Simulation summary

LDA predicts that AlPtCo2(100) surface [I4/mmm] (film thickness 9.1 Å) has a density of states within about 0.2 eV of the Fermi energy of 1.236 states/eV per atom, an electron spin polarization in an energy window around E_F of -59.06 % and a largest local spin magnetic moment μ_spin of 1.431 Bohr magnetons.
PET-OMAD-S (machine-learned potential) predicts that InScN2(010) surface [Cmmm] (film thickness 11.5 Å) has a surface formation energy of 1.09 J m-2.
PBEsol predicts that V_As^0 in AlGa3P3As [R3m] (32 atoms per supercell) has a mean outward NN displacement Δr around the defect of -0.186 Å and a displacement d_max of the most displaced host atom of 0.193 Å.
PBE gives rock-salt NbC(001) surface (film thickness 13.3 Å) a work function Φ of 3.64 eV. In the lab, NbC (Fm-3m) shows a work function of 3.8 eV.
PBE+D3(BJ) gives Bi_Te in PtSTe [P-3m1] (sublattice concentration 1/8) a substitutional energy of 0.17 eV.
PBE predicts that PtSeTe [P3m1] (remark: doubtful) has a density of states within about 0.4 eV of the Fermi energy of 0.324 states/eV per atom.
r2SCAN gives Heusler MnRh2Ge [Fm-3m] a density of states within about 0.2 eV of the Fermi energy of 0.291 states/eV per atom, an average band velocity magnitude at E_F of 5.674 10⁵ m/s, an electron spin polarization in an energy window around E_F of 68.57 % and a largest local spin magnetic moment μ_spin of 3.875 Bohr magnetons.
PET-OMat-S (machine-learned potential) predicts that In4GaAs5 [Imm2] has a modulus of rigidity (Hill average) of 26.91 GPa, a modulus of elasticity (Hill average) of 68.48 GPa, a highest Γ-point phonon frequency of the simulation cell of 228.3 cm⁻¹, a ν_H of 0.272, an empirical-model Hv of 4.064 GPa and a longitudinal sound speed in the polycrystalline material of 4.037 km/s.
PBEsol predicts that WC-type MoP(11-20) surface (film thickness 9.6 Å) has a density of states within about 0.2 eV of the Fermi energy of 0.895 states/eV per atom.
r2SCAN predicts that Ti2ZrC3(10-10) surface [P-3m1] (film thickness 11.0 Å) has a work function Φ of 3.98 eV.
PBE+D3(BJ) gives P2S3 [P-1] a cell length a of 5.534 Å, a b of 8.492 Å, a unit cell dimension c of 10.06 Å, a mass density of 2.377 g cm⁻³, a mean nearest-neighbor separation of 2.133 Å and a mean spacing of neighbouring layers of 4.701 Å.
PBE predicts that N_O (next to 5 Mg and 1 Zn) in ZnMg3O4 [C2/m] (12.5% N substitution) has a total magnetic moment per cell of 1 Bohr magnetons and a largest local spin magnetic moment μ_spin of 0.409 Bohr magnetons.
WC predicts that a neutral Zn interstitial in ZnSe [I-4m2] (under +1.2% of biaxial strain in the (001) plane, 32-atom cell, Se-rich) (remark: doubtful: it includes the strain energy of another functional's geometry) has a defect formation energy of 3.88 eV.
PBE+D3(BJ) predicts that Cu_i^0 in Hf3S4Se2 [P-3m1] (36 atoms per supercell) has a displacement d_max of the most displaced host atom of 0.157 Å.
PBE+D3 predicts that the (110) surface of AgPS3 [C2/m] (5.7 Å film) has an E_vac − E_VBM of 5.74 eV.
rVV10 gives a two-dimensional crystal of CrSiTe3 [R-3] (3L) a cleavage energy E_cl of 0.38 J m-2.